Computed values

H interstitial defect in amorphous InGaZnO4, cooling rate = 270 K/ps, 168-atom sample no. 1 by DD-PBE0 (remark: a learned potential made the glass; the activation energy is too high, to judge by measurements) => percolation threshold energy for long-range hopping above the most stable site, charge state +1 1.46 eV
gallium nitride (GaN) (space group P6_3mc, no. 186), I_1 stacking fault on (0001), under 2% compressive biaxial strain in the plane by LDA on r2SCAN geometries => electron potential-energy step across the fault, towards the cation face -0.061 eV